DFT results

HSE03 predicts that the (11-20) surface of RbAlPH in P63mc (4.0 Å film) has a calculated band gap of 2.86 eV.

HSE03 gives a neutral O vacancy (V_O) (next to 3 Ga and 1 Zn) in tetragonal Ga5ZnO8 in I-4m2, tetragonal (simulation box of 28 atoms) a density of states within about 0.4 eV of the Fermi level of 0.089 states/eV per atom.

r²SCAN predicts that a neutral Ag vacancy in AgCu9 in Cmmm (50-atom cell) has a mean outward shift of the defect site's first shell of neighbours of -0.092 Å and a largest shift of a host atom of 0.163 Å.

PBEsol gives Sb substituting for S (5-fold site) in NpS2 in P4/nmm (12.5% Sb) a density of states within about 0.4 eV of the Fermi level of 2.068 states/eV per atom, a spin polarisation near the Fermi level of 81.64 %, a net spin moment of the cell of 12.24 μB and a largest spin moment on one atom of 3.216 μB.

r²SCAN gives tetragonal YbHCl in P4/nmm, tetragonal (remark: doubtful: two programs disagree under PBEsol) a calculated band gap of 0.55 eV.

optPBE-vdW predicts that a thin film exposing the (001) face of GaPdSc (roughly 8 Å in thickness, outermost Ga sites occupied by Si) has a calculated band gap of 0.00 eV.

r²SCAN+SOC predicts that the (110) surface plane of cubic AlPtLi2 in F-43m, cubic (8.5 Å thin film) has a work function of 3.93 eV.

mBEEF predicts that the (001) surface plane of orthorhombic Ba5P4 in Cmce, orthorhombic (12.5 Å thin film) has an ionization energy of 2.17 eV.

PBEsol predicts that monoclinic GaAl3Ca4As4O4 in Cm, monoclinic has a mean electron effective mass of 0.31 m_e.

r²SCAN+rVV10 gives the (100) surface plane of orthorhombic AlGaZn2Ca in Imm2, orthorhombic (8.1 Å thin film) (remark: doubtful: it includes the strain energy of another functional's geometry) a surface energy of 1.27 J/m2.

PET-MAD-S 1.6 (machine-learned potential) gives a neutral Ir vacancy (V_Ir) (site 2 of 3) in orthorhombic Ir5Sc2B4 in Fmmm, orthorhombic (33-atom host supercell, chemical potentials taken from the elemental phases) a formation energy of 1.92 eV.

r²SCAN predicts that the (001) surface plane of tetragonal NbTa4C4 in I4/m, tetragonal (8.9 Å thin film) has a surface energy of 1.96 J/m2.